First-principles data

Within the Bethe-Salpeter equation for an X-ray absorption spectrum (on r²SCAN's bands), rubidium tungstate (C2/m, monoclinic) (remark: at one of O's 3 sites) is found to have a cross-section at the first peak of the O K edge by the Bethe-Salpeter equation of 3.31 Mb. Li$_{4}$(OH)$_{3}$Cl (P2$_{1}$/m, monoclinic) was studied in the Bethe-Salpeter equation for an X-ray absorption spectrum (on r²SCAN's bands), where its cross-section at the first peak of the O K edge by the Bethe-Salpeter equation equals 1.41 Mb. Within the Bethe-Salpeter equation for an X-ray absorption spectrum (on r²SCAN's bands), CdGe$_{2}$O$_{5}$ (P$\bar{1}$, triclinic) (element: O, site: O3) (remark: at one of O's 5 sites) is found to have a cross-section at the first peak of the O K edge by the Bethe-Salpeter equation of 2.07 Mb. LuBiO$_{3}$ (R3c, rhombohedral) was studied in the Bethe-Salpeter equation for an X-ray absorption spectrum (on r²SCAN's bands), where its cross-section at the first peak of the O K edge by the Bethe-Salpeter equation equals 2.43 Mb.